DFT results

formula & symmetry & system & theory & result \\
\hline
half-Heusler TiPtGe & F-43m & Ni substituting for Ti, 1 in 8 & r²SCAN & cell spin magnetic moment 2 μ_B; largest single-site spin moment (m$_{max}$) 1.173 μ_B \\
hexagonal calcium palladium germanide (Ca$_{2}$Pd$_{6}$Ge$_{3}$) & P$\bar{6}$2m, hexagonal & (10$\bar{1}$0) facet, 18.9 Å film & r²SCAN+SOC & electronic DOS in a window of about ±0.2 eV centered on the Fermi energy 0.437 states/eV per atom \\
hexagonal intermetallic Zr$_{5}$Ga$_{3}$ & P6$_{3}$/mcm, hexagonal & titanium replacing zirconium (8-fold site), 1 in 20 & HSE12s & electronic DOS in a window of about ±0.4 eV centered on the Fermi energy 0.684 states/eV per atom \\
triclinic yttrium rhodium silicide (Y$_{3}$RhSi$_{3}$) & P$\bar{1}$, triclinic & neutral vacancy on the yttrium sublattice (16-fold site), 28-atom cell & r²SCAN+SOC & electronic DOS in a window of about ±0.4 eV centered on the Fermi energy 0.557 states/eV per atom \\
tetragonal intermetallic Sc$_{3}$Pt$_{2}$Au & P4/mmm, tetragonal & neutral platinum-on-gold antisite defect, 24-atom cell, from the pure elements & PBEsol & defect formation energy -0.64 eV \\
monoclinic Br4 Cl2 K2 Nb1 & C2/m, monoclinic & - & PBEsol & enthalpy of formation -1.51 eV atom⁻¹ \\
cubic intermetallic TiCoNiGa & F$\bar{4}$3m, cubic & tungsten replacing titanium, 1 in 8 & r²SCAN & ΔE$_{sub}$ 2.10 eV \\
chalcopyrite MgSiAs$_{2}$ & - & selenium replacing silicon, 1 in 8 & MS-PBEl & ΔE$_{sub}$ 2.08 eV \\
HfPtAl & P-62m & (10-10) surface, 6.1 Å film & r²SCAN+SOC & electronic DOS in a window of about ±0.2 eV centered on the Fermi energy 0.809 states/eV per atom \\
tetragonal iron aluminum silicide (Fe$_{5}$Al$_{4}$Si) & P4/mmm, tetragonal & (110) facet, 8.0 Å film & PBEsol & electronic DOS in a window of about ±0.2 eV centered on the Fermi energy 0.949 states/eV per atom; spin polarization P close to the Fermi level -51.93 %; largest single-site spin moment (m$_{max}$) 1.965 μ_B \\
tetragonal intermetallic SrMg$_{8}$Zn$_{4}$ & I4/mmm, tetragonal & neutral nitrogen interstitial, 52-atom cell & PBEsol & electronic DOS in a window of about ±0.4 eV centered on the Fermi energy 0.396 states/eV per atom \\
orthorhombic vanadium gold sulfide (V$_{2}$AuS$_{4}$) & Imm2, orthorhombic & neutral vacancy on the sulfur sublattice (4-fold site), 35-atom cell & PBEsol & electronic DOS in a window of about ±0.4 eV centered on the Fermi energy 0.566 states/eV per atom; spin polarization P close to the Fermi level -2.14 %; cell spin magnetic moment 0.537 μ_B; largest single-site spin moment (m$_{max}$) 0.183 μ_B \\